Simulation summary

Task: estimate the DFT-r2SCAN result for Cm3SiS6Cl (P21).
Answer: V_zz(Si) -0.97 ×10²¹ V/m², quadrupole asymmetry parameter for silicon 0.15, V_zz(Cl) -7.02 ×10²¹ V/m², quadrupole asymmetry parameter for chlorine 0.36, Cl quadrupolar coupling constant C_Q (absolute value) 13.9 MHz and position of the highest-frequency peak in the chlorine NQR spectrum 7.08 MHz

Task: estimate the r²SCAN+U result for SrZnNpO5 (C2/c).
Answer: V_zz(Sr) 12.3 ×10²¹ V/m², quadrupole asymmetry parameter for strontium 0.25, Sr quadrupolar coupling constant C_Q (absolute value) 91.0 MHz, position of the highest-frequency peak in the strontium NQR spectrum 15.1 MHz, V_zz(Zn) 3.78 ×10²¹ V/m² and quadrupole asymmetry parameter for zinc 0.35

Q: What does r²SCAN+rVV10 give for La4RhPtTe2 (lanthanum rhodium platinum telluride) (P2/m)?
A: The V_zz(Rh) is -2.52 ×10²¹ V/m² and the quadrupole asymmetry parameter for rhodium is 0.03.

Q: What does r²SCAN+rVV10 give for Ra5GeBr5 (C2/m)?
A: The V_zz(Ge) is -2.31 ×10²¹ V/m², the quadrupole asymmetry parameter for germanium is 0.99, the Ge quadrupolar coupling constant C_Q (absolute value) is 10.9 MHz and the position of the highest-frequency peak in the germanium NQR spectrum is 1.67 MHz.